DFT results

r2SCAN+D3(BJ)-ATM run on Ag5 Al1 Cu6 [Cm] (remark: doubtful) finished: DOS near E_F (about ±0.4 eV) = 0.261 states/eV per atom
r2SCAN-L run on Cl6 Na1 Sb1 Tl1 [P312] finished: DOS near E_F (about ±0.4 eV) = 0.292 states/eV per atom
HISS run on Cd1 Sn3 Te4 [P4/mmm], Sb_Sn center (site 1 of 2), 1 in 12 (remark: doubtful) finished: DOS near E_F (about ±0.4 eV) = 0.170 states/eV per atom
DFT-LDA run on Al1 Co3 Sc2 [R3̄m], Si_Al center, 1 in 4 finished: DOS near E_F (about ±0.4 eV) = 1.179 states/eV per atom
r2SCAN meta-GGA run on ScTiNi6 [P4/mmm] finished: DOS near E_F (about ±0.4 eV) = 0.754 states/eV per atom
r2SCAN meta-GGA run on Ag3 Cu1 Pb2 Te6 [P1] finished: DOS near E_F (about ±0.4 eV) = 0.449 states/eV per atom, ΔH_mix relative to Cu₂PbTe₃ (Imm2) and Ag₂PbTe₃ (Imm2) = -0.273 meV/atom
DFT (PBEsol) run on Bi1 Pd6 Ti1 [P4/mmm] finished: DOS near E_F (about ±0.4 eV) = 0.523 states/eV per atom
OFR2 run on HfZrTa2Nb2 [Cm] finished: DOS near E_F (about ±0.4 eV) = 1.309 states/eV per atom
r2SCAN+rVV10 run on τ-manganese aluminum [P4/mmm] finished: DOS near E_F (about ±0.4 eV) = 0.516 states/eV per atom, spin polarization around the Fermi energy = -40.39 %, largest local spin magnetic moment μ_spin = 2.771 μ_B [expt.: MnAl (τ, P4/mmm): ordered moment = 1.94 μB (for Mn)]
DFT (PBEsol) run on Hf1 In4 Rh6 Ti1 [Amm2] finished: DOS near E_F (about ±0.4 eV) = 0.478 states/eV per atom, ΔH_mix relative to TiRh₃In₂ (Cmmm) and HfRh₃In₂ (Cmmm) = 4.169 meV/atom
SCAN+rVV10 run on Nb2 S8 Ta1 W1 [Pmm2], O_S center (next to 1 Nb and 2 Ta), 1 in 16 finished: DOS near E_F (about ±0.4 eV) = 0.456 states/eV per atom
r2SCAN+SOC run on Al1 Ta8 [I4/mmm], V_Ta[0] center (next to 1 Al and 13 Ta), 27-atom cell finished: DOS near E_F (about ±0.4 eV) = 0.938 states/eV per atom